Relaxed structures from a DFT study of V on Mo's site at the ⟨100⟩ edge dislocation in Mo (Im-3m)

They can include metastable forms and reference structures, such as a clean host or a free molecule. Learned potentials proposed many of the starting structures, and made any amorphous part.

The defect in the dipole's cell (Mo587V), relaxed in PBEsol with the first 384 atoms held:
588
Lattice="33.1361 0 0 0.0801 30.9729 2.2131 0 0 8.8525" pbc="T T T"
Mo 2.434 0.115 2.214
Mo 15.677 0.063 2.215
Mo 5.752 0.269 2.214
Mo 12.323 0.321 2.215
Mo 9.05 0.395 2.215
Mo 17.471 2.063 2.214
Mo 0.67 2.172 2.214
Mo 3.99 2.324 2.214
Mo 14.122 2.3 2.215
Mo 7.349 2.524 2.214
Mo 10.694 2.629 2.215
Mo 22.416 4.029 2.215
Mo 25.617 4.036 2.215
Mo 19.206 4.133 2.215
Mo 28.83 4.128 2.214
Mo 15.973 4.303 2.215
Mo 32.056 4.253 2.214
Mo 2.166 4.386 2.214
Mo 5.458 4.538 2.214
Mo 12.685 4.525 2.216
Mo 8.857 4.796 2.215
Mo 24.039 6.228 2.215
Mo 20.884 6.273 2.215
Mo 27.196 6.273 2.215
Mo 17.724 6.394 2.215
Mo 30.359 6.372 2.214
Mo 0.39 6.494 2.215
Mo 3.573 6.622 2.215
Mo 11.289 6.626 2.218
Mo 14.548 6.554 2.215
Mo 6.757 6.777 2.215
Mo 19.416 8.543 2.215
Mo 22.511 8.459 2.215
Mo 25.614 8.457 2.215
Mo 28.721 8.528 2.214
Mo 31.82 8.642 2.214
Mo 16.344 8.687 2.215
Mo 1.76 8.773 2.214
Mo 13.34 8.846 2.216
Mo 4.787 8.926 2.214
Mo 7.712 9.121 2.216
Mo 10.466 9.086 2.216
Mo 21.018 10.728 2.215
Mo 24.078 10.677 2.214
Mo 27.144 10.715 2.214
Mo 30.202 10.817 2.214
Mo 17.98 10.856 2.215
Mo 0.104 10.951 2.214
Mo 14.979 11.032 2.215
Mo 3.113 11.105 2.214
Mo 12.019 11.245 2.215
Mo 6.087 11.284 2.215
Mo 9.059 11.44 2.216
Mo 22.566 12.93 2.214
Mo 25.606 12.921 2.214
Mo 19.54 13.039 2.215
Mo 28.644 13.005 2.214
Mo 31.664 13.139 2.214
Mo 16.539 13.212 2.215
Mo 1.531 13.295 2.214
Mo 13.554 13.409 2.215
Mo 4.524 13.46 2.214
Mo 7.526 13.598 2.215
Mo 10.556 13.59 2.215
Mo 18.055 15.391 2.215
Mo 33.128 15.487 2.214
Mo 2.993 15.645 2.214
Mo 15.066 15.583 2.214
Mo 6.005 15.781 2.215
Mo 9.036 15.83 2.215
Mo 12.066 15.757 2.214
Mo 1.456 17.835 2.215
Mo 13.58 17.935 2.214
Mo 4.477 17.969 2.215
Mo 10.555 18.044 2.214
Mo 7.514 18.054 2.215
Mo 2.918 20.157 2.215
Mo 12.102 20.246 2.214
Mo 5.977 20.26 2.215
Mo 9.043 20.297 2.214
Mo 4.4 22.446 2.214
Mo 13.705 22.431 2.213
Mo 7.506 22.517 2.214
Mo 10.61 22.515 2.213
Mo 2.761 24.602 2.214
Mo 5.925 24.702 2.214
Mo 9.081 24.747 2.214
Mo 12.236 24.702 2.214
Mo 4.29 26.847 2.214
Mo 13.915 26.841 2.214
Mo 7.504 26.938 2.214
Mo 10.705 26.945 2.214
Mo 2.599 28.945 2.214
Mo 5.874 29.08 2.214
Mo 12.366 29.101 2.214
Mo 9.124 29.161 2.214
Mo 0.778 0.038 4.427
Mo 4.091 0.192 4.427
Mo 13.983 0.196 4.428
Mo 7.407 0.346 4.428
Mo 10.68 0.395 4.428
Mo 32.161 2.1 4.427
Mo 2.322 2.247 4.427
Mo 15.801 2.174 4.428
Mo 5.661 2.414 4.427
Mo 12.339 2.514 4.428
Mo 9 2.595 4.428
Mo 24.013 4.018 4.428
Mo 20.811 4.069 4.428
Mo 27.222 4.077 4.428
Mo 17.583 4.215 4.428
Mo 30.44 4.188 4.428
Mo 0.538 4.319 4.428
Mo 14.342 4.405 4.428
Mo 3.791 4.456 4.427
Mo 7.144 4.661 4.428
Mo 10.455 4.899 4.429
Mo 22.459 6.238 4.428
Mo 25.615 6.241 4.428
Mo 19.301 6.326 4.428
Mo 28.774 6.317 4.427
Mo 31.938 6.432 4.428
Mo 16.128 6.475 4.428
Mo 1.97 6.557 4.427
Mo 12.932 6.615 4.43
Mo 5.148 6.69 4.428
Mo 8.415 6.878 4.427
Mo 24.06 8.447 4.428
Mo 20.96 8.493 4.428
Mo 27.167 8.486 4.428
Mo 17.872 8.609 4.428
Mo 30.271 8.582 4.427
Mo 0.225 8.705 4.427
Mo 3.281 8.844 4.428
Mo 14.824 8.769 4.429
Mo 11.86 8.926 4.429
Mo 6.259 9.002 4.428
Mo 9.098 9.301 4.43
Mo 22.546 10.692 4.428
Mo 25.611 10.685 4.427
Mo 19.496 10.786 4.428
Mo 28.675 10.76 4.427
Mo 16.474 10.94 4.428
Mo 31.725 10.88 4.427
Mo 1.613 11.026 4.427
Mo 13.495 11.123 4.428
Mo 4.602 11.191 4.428
Mo 7.555 11.398 4.428
Mo 10.557 11.389 4.429
Mo 24.086 12.912 4.427
Mo 21.05 12.973 4.428
Mo 27.127 12.953 4.427
Mo 18.036 13.118 4.428
Mo 30.156 13.068 4.427
Mo 0.031 13.216 4.427
Mo 15.046 13.31 4.428
Mo 3.028 13.378 4.427
Mo 6.022 13.54 4.428
Mo 12.062 13.508 4.428
Mo 9.043 13.622 4.428
Mo 31.628 15.407 4.428
Mo 16.56 15.487 4.427
Mo 1.492 15.567 4.427
Mo 4.498 15.715 4.428
Mo 13.567 15.676 4.427
Mo 7.518 15.821 4.428
Mo 10.553 15.811 4.428
Mo 2.965 17.906 4.428
Mo 15.084 17.856 4.427
Mo 5.994 18.022 4.428
Mo 12.071 18.002 4.427
Mo 9.035 18.062 4.428
Mo 4.446 20.214 4.428
Mo 13.624 20.189 4.427
Mo 7.51 20.289 4.427
Mo 10.575 20.283 4.427
Mo 2.85 22.392 4.428
Mo 5.954 22.488 4.427
Mo 9.06 22.527 4.427
Mo 12.161 22.481 4.427
Mo 13.82 24.648 4.426
Mo 4.346 24.657 4.427
Mo 7.506 24.734 4.427
Mo 10.661 24.736 4.427
Mo 2.68 26.786 4.427
Mo 5.898 26.898 4.427
Mo 12.31 26.905 4.427
Mo 9.107 26.956 4.427
Mo 4.24 29.016 4.427
Mo 14.005 29.014 4.428
Mo 7.503 29.132 4.427
Mo 10.745 29.151 4.428
Mo 2.434 0.115 6.641
Mo 15.677 0.063 6.641
Mo 5.753 0.269 6.64
Mo 12.323 0.321 6.641
Mo 9.05 0.395 6.641
Mo 17.471 2.063 6.641
Mo 0.67 2.172 6.641
Mo 3.99 2.324 6.64
Mo 14.122 2.3 6.641
Mo 7.349 2.524 6.641
Mo 10.694 2.629 6.641
Mo 22.416 4.029 6.641
Mo 25.617 4.036 6.641
Mo 19.206 4.133 6.641
Mo 28.83 4.128 6.641
Mo 15.973 4.303 6.641
Mo 32.056 4.253 6.641
Mo 2.166 4.386 6.641
Mo 5.458 4.538 6.64
Mo 12.685 4.525 6.642
Mo 8.857 4.797 6.641
Mo 24.039 6.228 6.641
Mo 20.884 6.273 6.641
Mo 27.196 6.273 6.641
Mo 17.724 6.394 6.641
Mo 30.359 6.372 6.64
Mo 0.39 6.494 6.641
Mo 3.573 6.622 6.641
Mo 11.289 6.626 6.643
Mo 14.548 6.554 6.642
Mo 6.757 6.777 6.641
Mo 19.416 8.543 6.641
Mo 22.511 8.459 6.641
Mo 25.614 8.457 6.641
Mo 28.721 8.528 6.641
Mo 31.82 8.642 6.64
Mo 16.344 8.687 6.642
Mo 1.76 8.773 6.64
Mo 13.34 8.846 6.643
Mo 4.787 8.926 6.641
Mo 7.712 9.121 6.642
Mo 10.466 9.086 6.643
Mo 21.018 10.728 6.641
Mo 24.078 10.677 6.641
Mo 27.144 10.715 6.64
Mo 30.202 10.817 6.64
Mo 17.98 10.856 6.641
Mo 0.104 10.951 6.64
Mo 14.979 11.032 6.641
Mo 3.113 11.105 6.64
Mo 12.019 11.245 6.641
Mo 6.087 11.284 6.641
Mo 9.059 11.44 6.642
Mo 22.566 12.93 6.641
Mo 25.606 12.921 6.64
Mo 19.54 13.039 6.641
Mo 28.644 13.005 6.64
Mo 31.664 13.139 6.64
Mo 16.539 13.212 6.641
Mo 1.531 13.295 6.64
Mo 13.554 13.409 6.641
Mo 4.524 13.46 6.64
Mo 7.526 13.598 6.641
Mo 10.556 13.59 6.641
Mo 18.055 15.391 6.641
Mo 33.128 15.487 6.64
Mo 2.993 15.645 6.641
Mo 15.066 15.583 6.64
Mo 6.005 15.781 6.641
Mo 9.036 15.83 6.641
Mo 12.066 15.757 6.641
Mo 1.456 17.835 6.641
Mo 13.58 17.935 6.64
Mo 4.477 17.969 6.641
Mo 10.555 18.044 6.64
Mo 7.514 18.054 6.641
Mo 2.918 20.157 6.641
Mo 12.102 20.246 6.64
Mo 5.977 20.26 6.641
Mo 9.043 20.297 6.64
Mo 4.4 22.446 6.641
Mo 13.705 22.431 6.64
Mo 7.506 22.517 6.64
Mo 10.61 22.515 6.64
Mo 2.761 24.602 6.641
Mo 5.925 24.702 6.64
Mo 9.081 24.747 6.64
Mo 12.236 24.702 6.64
Mo 4.29 26.847 6.64
Mo 13.915 26.841 6.64
Mo 7.504 26.938 6.64
Mo 10.705 26.945 6.64
Mo 2.599 28.945 6.64
Mo 5.874 29.08 6.64
Mo 12.366 29.101 6.641
Mo 9.124 29.161 6.64
Mo 0.778 0.038 8.854
Mo 4.091 0.192 8.854
Mo 13.983 0.196 8.854
Mo 7.407 0.346 8.854
Mo 10.68 0.395 8.855
Mo 32.161 2.1 8.854
Mo 2.322 2.247 8.854
Mo 15.801 2.174 8.855
Mo 5.661 2.414 8.854
Mo 12.339 2.514 8.855
Mo 9 2.595 8.855
Mo 24.013 4.018 8.855
Mo 20.811 4.069 8.854
Mo 27.222 4.077 8.854
Mo 17.583 4.215 8.854
Mo 30.44 4.188 8.854
Mo 0.538 4.319 8.854
Mo 14.341 4.405 8.855
Mo 3.791 4.456 8.854
Mo 7.144 4.661 8.855
Mo 10.456 4.897 8.856
Mo 22.459 6.238 8.855
Mo 25.615 6.241 8.855
Mo 19.301 6.326 8.855
Mo 28.774 6.317 8.854
Mo 31.938 6.432 8.855
Mo 16.128 6.475 8.855
Mo 1.97 6.557 8.854
Mo 12.932 6.615 8.857
Mo 5.148 6.69 8.855
Mo 8.415 6.878 8.854
Mo 24.06 8.447 8.855
Mo 20.96 8.493 8.855
Mo 27.167 8.486 8.854
Mo 17.872 8.609 8.855
Mo 30.271 8.582 8.854
Mo 0.225 8.705 8.854
Mo 3.281 8.844 8.854
Mo 14.824 8.769 8.856
Mo 11.86 8.926 8.856
Mo 6.259 9.002 8.855
Mo 9.098 9.301 8.856
Mo 22.546 10.692 8.854
Mo 25.611 10.685 8.854
Mo 19.496 10.786 8.855
Mo 28.675 10.76 8.854
Mo 16.474 10.94 8.855
Mo 31.725 10.88 8.854
Mo 1.613 11.026 8.854
Mo 13.495 11.123 8.855
Mo 4.602 11.192 8.854
Mo 7.555 11.398 8.854
Mo 10.557 11.389 8.855
Mo 24.086 12.912 8.854
Mo 21.05 12.973 8.854
Mo 27.127 12.953 8.854
Mo 18.036 13.118 8.855
Mo 30.156 13.068 8.854
Mo 0.031 13.216 8.854
Mo 15.046 13.31 8.855
Mo 3.028 13.378 8.854
Mo 6.022 13.54 8.855
Mo 12.062 13.508 8.855
Mo 9.043 13.622 8.855
Mo 31.628 15.407 8.854
Mo 16.56 15.487 8.854
Mo 1.492 15.567 8.854
Mo 4.498 15.715 8.855
Mo 13.567 15.676 8.854
Mo 7.518 15.821 8.855
Mo 10.553 15.811 8.854
Mo 2.965 17.906 8.854
Mo 15.084 17.856 8.854
Mo 5.994 18.022 8.855
Mo 12.071 18.002 8.854
Mo 9.035 18.062 8.854
Mo 4.446 20.214 8.854
Mo 13.624 20.189 8.854
Mo 7.51 20.289 8.854
Mo 10.575 20.283 8.854
Mo 2.85 22.392 8.854
Mo 5.954 22.488 8.854
Mo 9.06 22.527 8.854
Mo 12.161 22.481 8.854
Mo 13.82 24.648 8.853
Mo 4.346 24.657 8.854
Mo 7.506 24.734 8.854
Mo 10.661 24.736 8.853
Mo 2.68 26.786 8.854
Mo 5.898 26.898 8.854
Mo 12.31 26.905 8.854
Mo 9.107 26.956 8.854
Mo 4.24 29.016 8.854
Mo 14.005 29.014 8.854
Mo 7.503 29.132 8.854
Mo 10.745 29.151 8.854
Mo 23.998 1.813 2.215
Mo 20.755 1.873 2.214
Mo 27.246 1.892 2.215
Mo 30.521 2.028 2.214
Mo 24.085 15.146 2.213
Mo 21.056 15.218 2.214
Mo 27.115 15.195 2.213
Mo 30.127 15.33 2.214
Mo 22.566 17.387 2.212
Mo 25.594 17.38 2.213
Mo 28.595 17.516 2.215
Mo 19.567 17.564 2.214
Mo 31.589 17.679 2.214
Mo 16.581 17.762 2.214
Mo 24.064 19.544 2.213
Mo 21.101 19.725 2.212
Mo 27.033 19.694 2.213
Mo 18.141 19.94 2.214
Mo 30.007 19.869 2.215
Mo 33.016 20.022 2.215
Mo 15.14 20.118 2.214
Mo 22.651 21.88 2.214
Mo 25.407 21.868 2.208
Mo 28.335 22.049 2.215
Mo 19.779 22.126 2.213
Mo 31.361 22.201 2.215
Mo 1.301 22.332 2.215
Mo 16.776 22.287 2.213
Mo 26.373 24.197 2.216
Mo 21.834 24.337 2.212
Mo 18.574 24.419 2.213
Mo 29.554 24.35 2.214
Mo 32.732 24.48 2.214
Mo 15.398 24.58 2.213
Mo 24.246 26.164 2.196
Mo 20.443 26.444 2.215
Mo 27.66 26.432 2.215
Mo 30.954 26.588 2.213
Mo 1.064 26.721 2.214
Mo 17.151 26.67 2.214
Mo 22.424 28.351 2.221
Mo 25.764 28.44 2.212
Mo 29.127 28.647 2.214
Mo 19.002 28.672 2.214
Mo 32.449 28.802 2.214
Mo 15.651 28.91 2.214
Mo 24.071 30.579 2.215
Mo 20.797 30.654 2.213
Mo 27.365 30.7 2.213
Mo 17.444 30.91 2.214
Mo 30.684 30.857 2.214
Mo 22.376 1.824 4.428
Mo 25.618 1.84 4.428
Mo 19.115 1.961 4.427
Mo 28.88 1.957 4.428
Mo 22.568 15.165 4.427
Mo 25.603 15.155 4.427
Mo 19.554 15.298 4.428
Mo 28.622 15.26 4.427
Mo 24.078 17.356 4.427
Mo 27.098 17.436 4.427
Mo 21.059 17.466 4.427
Mo 30.092 17.596 4.428
Mo 18.075 17.663 4.427
Mo 33.089 17.758 4.428
Mo 22.564 19.585 4.426
Mo 25.565 19.58 4.427
Mo 19.625 19.847 4.427
Mo 28.519 19.783 4.427
Mo 31.508 19.948 4.428
Mo 16.646 20.033 4.427
Mo 1.396 20.093 4.428
Mo 24.021 21.681 4.425
Mo 21.258 22.038 4.426
Mo 26.859 21.968 4.427
Mo 29.838 22.13 4.427
Mo 18.296 22.204 4.426
Mo 32.895 22.269 4.428
Mo 15.248 22.365 4.427
Mo 24.692 24.104 4.428
Mo 27.964 24.282 4.427
Mo 20.191 24.354 4.425
Mo 31.148 24.417 4.428
Mo 1.182 24.542 4.427
Mo 16.994 24.499 4.427
Mo 22.658 26.078 4.426
Mo 25.972 26.312 4.427
Mo 29.328 26.515 4.428
Mo 18.783 26.567 4.427
Mo 32.582 26.655 4.427
Mo 15.538 26.759 4.427
Mo 24.118 28.372 4.427
Mo 20.779 28.462 4.427
Mo 27.457 28.556 4.428
Mo 30.796 28.726 4.428
Mo 17.321 28.8 4.427
Mo 0.959 28.874 4.427
Mo 22.441 30.582 4.427
Mo 25.713 30.622 4.427
Mo 19.138 30.778 4.427
Mo 29.027 30.779 4.428
Mo 32.341 30.936 4.427
Mo 23.998 1.813 6.641
Mo 20.754 1.874 6.641
Mo 27.246 1.892 6.641
Mo 30.521 2.028 6.641
Mo 24.085 15.146 6.64
Mo 21.056 15.218 6.641
Mo 27.114 15.195 6.64
Mo 30.127 15.33 6.641
Mo 22.566 17.387 6.641
Mo 25.593 17.38 6.641
Mo 28.595 17.516 6.641
Mo 19.567 17.564 6.64
Mo 31.589 17.679 6.641
Mo 16.581 17.762 6.64
Mo 24.064 19.544 6.64
Mo 21.101 19.726 6.641
Mo 27.033 19.694 6.64
Mo 18.141 19.94 6.64
Mo 30.007 19.869 6.641
Mo 33.016 20.022 6.641
Mo 15.14 20.118 6.64
Mo 22.651 21.88 6.637
Mo 25.408 21.868 6.644
Mo 28.335 22.049 6.64
Mo 19.779 22.126 6.638
Mo 31.361 22.201 6.641
Mo 1.301 22.332 6.641
Mo 16.776 22.287 6.64
Mo 26.373 24.197 6.638
Mo 21.834 24.336 6.637
Mo 18.574 24.419 6.64
Mo 29.554 24.351 6.641
Mo 32.732 24.48 6.64
Mo 15.398 24.58 6.64
Mo 20.444 26.443 6.637
Mo 27.66 26.432 6.64
Mo 30.954 26.587 6.641
Mo 1.064 26.721 6.64
Mo 17.151 26.67 6.641
Mo 22.424 28.35 6.634
Mo 25.764 28.44 6.643
Mo 29.127 28.647 6.641
Mo 19.002 28.672 6.641
Mo 32.449 28.802 6.641
Mo 15.651 28.91 6.641
Mo 24.071 30.579 6.64
Mo 20.797 30.654 6.641
Mo 27.365 30.7 6.642
Mo 17.445 30.91 6.641
Mo 30.684 30.857 6.641
Mo 24.245 26.165 6.658
Mo 22.376 1.824 8.853
Mo 25.617 1.84 8.854
Mo 19.115 1.961 8.854
Mo 28.88 1.957 8.854
Mo 22.569 15.166 8.853
Mo 25.603 15.156 8.853
Mo 19.555 15.299 8.854
Mo 28.622 15.26 8.853
Mo 24.078 17.359 8.853
Mo 27.097 17.44 8.853
Mo 21.061 17.468 8.853
Mo 30.092 17.597 8.854
Mo 18.075 17.663 8.853
Mo 33.089 17.758 8.854
Mo 22.571 19.6 8.853
Mo 25.561 19.593 8.853
Mo 19.626 19.848 8.853
Mo 28.517 19.785 8.854
Mo 31.508 19.949 8.854
Mo 16.647 20.033 8.853
Mo 1.396 20.093 8.854
Mo 24.018 21.718 8.852
Mo 21.256 22.043 8.852
Mo 26.861 21.98 8.853
Mo 29.843 22.128 8.854
Mo 18.295 22.204 8.852
Mo 32.897 22.269 8.854
Mo 15.248 22.365 8.853
V 24.772 24.087 8.854
Mo 27.974 24.282 8.853
Mo 20.194 24.358 8.852
Mo 31.152 24.416 8.854
Mo 1.182 24.542 8.853
Mo 16.995 24.499 8.853
Mo 22.639 26.116 8.853
Mo 25.954 26.279 8.853
Mo 29.329 26.516 8.854
Mo 18.785 26.567 8.853
Mo 32.582 26.655 8.853
Mo 15.539 26.76 8.854
Mo 24.113 28.377 8.853
Mo 20.785 28.46 8.853
Mo 27.447 28.547 8.854
Mo 30.796 28.726 8.854
Mo 17.322 28.8 8.853
Mo 0.959 28.874 8.854
Mo 22.441 30.579 8.853
Mo 25.712 30.622 8.854
Mo 19.136 30.779 8.854
Mo 29.026 30.779 8.854
Mo 32.341 30.936 8.854
